Computed values

cubic Ni$_{10}$Co$_{12}$GeB$_{6}$ [Fm$\bar{3}$m]
functional: DFT-r2SCAN
maximum local moment m$_{max}$: 1.62 Bohr magnetons
μ_0M_s: 0.90 T
absolute value of the spin polarization at E$_{F}$: 56 %
energy change from FM to the most stable non-FM ordering: 49.9 meV per magnetic atom

monoclinic Nb$_{2}$Ba$_{3}$O$_{8}$ [C2/c]
functional: DFT-HSE06
computed band gap: 6.17 eV

CaAuInO4 [C2/c]
functional: DFT-r2SCAN
cell volume per atom: 13.8 Å^3/atom

rhombohedral IrBi₂Te₅ [R3̄m]
functional: r²SCAN+rVV10
magnetic moment per atom: 0.00 μB per atom